DFT results

Na2NdBiTe4 [P2/m]; HSE06 hybrid DFT (remark: 4f levels left out); theoretical band gap: 1.85 eV
K4HI2Cl [P2/m]; HSE06 hybrid DFT; theoretical band gap: 4.81 eV